{"compound": "m-ZrO2", "system": "substitutional lanthanum impurity at the zirconium site neighboring a substitutional scandium impurity at the zirconium site (La_Zr–Sc_Zr), charge -1, spin 1/2, about C1 symmetry, nucleus: Zr with 7 O at 2.03 to 2.35 Å, 3.84 Å from the atom with the most spin", "method": "hybrid DFT (HSE06)", "remark": "this charge is never the stable one; the isotropic part is numerically unsure by about 3 MHz; the isotropic part lacks core polarization", "isotropic hyperfine parameter a for zirconium-91 [MHz]": -2.17}